NbTa2Mo (Fm-3m) | rSCAN | density of states within about 0.2 eV of the Fermi level 1.077 states/eV per atom | mean Fermi velocity 6.004 10⁵ m/s
tetragonal europium dicarbide (I4/mmm, No. 139), ε_biax = +3% in the (001) plane, all other strains zero | r²SCAN (remark: doubtful: the average over energy may be far from the value at the Fermi level itself, and can even change the other way) | density of states within about 0.2 eV of the Fermi level 1.681 states/eV per atom | mean Fermi velocity 0.676 10⁵ m/s | spin polarisation near the Fermi level 94.29 %
chalcopyrite silver gallium sulfide | PET-OMAD-S+D3(BJ) (machine-learned potential) | formation energy -0.57 eV per atom; vs measured: formation enthalpy -302.8 kJ/mol (298 K, EMF)
Au3In4 (Cmmm) | WC (remark: doubtful: it includes the strain energy of another functional's geometry) | formation energy -0.17 eV per atom
Ca2N2Cl (C2/c) | r²SCAN | formation energy -1.40 eV per atom
tetragonal BiSeO (I4/mmm, No. 139) | PBEsol+D3 | volume 20.2 Å³ per atom
trigonal GeSi2 (P-3m1, No. 164), 1.5 GPa | r²SCAN | lowest optical phonon at the zone centre (negative if imaginary) 79.25 cm⁻¹ | mean lattice thermal conductivity at 300 K 83.41 W/(m K) | lattice thermal conductivity across the c axis at 300 K 90.28 W/(m K) | lattice thermal conductivity along the c axis at 300 K 69.66 W/(m K) | mean lattice thermal conductivity at 300 K with a single isotope of each element 96.77 W/(m K)
rhombohedral SnRaF6 (R-3, No. 148), 3 GPa | r²SCAN+D3(BJ) | volume 14.4 Å³ per atom